Computed values

AuVCl6 [P21/c]; r2SCAN+U+rVV10; density: 3.80 g/cm³; energy above competing phases: 20 meV/atom
Fe$_{4}$Co$_{4}$C (211) [I4/mmm]; r2SCAN; work function: 4.24 eV